Ba3Ta4O12 (P-6m2) by r²SCAN → bulk modulus 129 GPa
K₂Ni₃F₈ (No. 14) by r2SCAN+U → bulk modulus 51 GPa
Sc₇Pt₂Te₂ (No. 44) by r2SCAN+rVV10 → bulk modulus 86 GPa
Cd3BeS4 (I-42m) by r2SCAN+rVV10 → bulk modulus 71 GPa